A full inhibitor layer of butylsilane (bound by SiH3(nBu) → SiC4H11* + ½ H2) on bare TiN(100) (1.78 nm² cell, 5.6 molecules per nm²) was studied in r2SCAN+rVV10 (remark: its electronic state is in doubt; the full layer is unfavourable at 200 °C and 100 Pa), where its mean Si-Ti bond length to the surface equals 2.83 Å, its average Bader charge on each molecule's largest adsorbed fragment equals -0.37 e and its Δμ_z of the cell relative to the uninhibited surface, with z along the outward normal and positive meaning positive end outward equals -1.38 e Å.